Calculated properties

crystal, symmetry, measured, method, formation energy [eV/atom]
Cr14WV, No. 65, -, r2SCAN meta-GGA, 0.03
Y7S8, No. 225, -, r2SCAN meta-GGA, -2.35
C4H6F4Li2N2O11S4, P-1, -, r²SCAN+rVV10, -1.10
YBaS2F, No. 123, -, r²SCAN+rVV10, -3.00
ZnRuCoY2, No. 44, -, r2SCAN meta-GGA, -0.28
PdCu5Ga2, Pbam, -, r2SCAN meta-GGA, -0.19
Zn5CuNi, No. 123, -, r2SCAN meta-GGA, -0.06
ZnFeTi(PO4)3, R3c, -, r²SCAN+U, -2.47
VCr2S4, No. 8, -, r2SCAN meta-GGA, -1.11
RuLaSiN, No. 129, -, r2SCAN meta-GGA, -1.22
MoTa4, No. 139, -, r2SCAN meta-GGA, -0.08
CoMn2S4, C2/m, -, r2SCAN meta-GGA, -0.75
Sc2Hf2O7, C2/m, -, r2SCAN meta-GGA, -3.66
YPmNa2F8, No. 119, -, r2SCAN meta-GGA, -3.97
PuSm2Ca3N6, No. 12, -, r2SCAN meta-GGA, -1.41
HgZnS2, P3m1, -, r2SCAN meta-GGA, -0.56
VTiCa2O6, No. 12, -, r²SCAN+U, -3.18
K2SeS2, No. 36, -, r²SCAN+rVV10, -0.97
TlSbCl4, P21/c, -, r²SCAN+rVV10, -1.15
FeMnN2, No. 122, -, r2SCAN meta-GGA, -0.33
Ga4Ca, No. 139, -, r2SCAN meta-GGA, -0.42
WNpTlO6, No. 8, -, r²SCAN+U, -2.37
Al3Ga3Zn, No. 176, -, r2SCAN meta-GGA, 0.14
InMnYTe3, No. 63, -, r²SCAN+rVV10, -0.93
ZnPd2Hf, No. 225, -, r2SCAN meta-GGA, -0.68
InSr3O, No. 194, -, r²SCAN+rVV10, -1.47
Zn4MnOS4, Cm, -, r2SCAN meta-GGA, -1.08
Ga3Zr3Hf2, No. 193, -, r2SCAN meta-GGA, -0.56
ZnBaGeO4, No. 173, -, r2SCAN meta-GGA, -2.26
AuLiCl4, No. 15, -, r2SCAN meta-GGA, -1.01
YF3, No. 194, YF3 (Pnma): formation enthalpy = -1720.8 kJ/mol, r2SCAN meta-GGA, -4.42
B2Cl4, No. 61, -, r²SCAN+rVV10, -0.94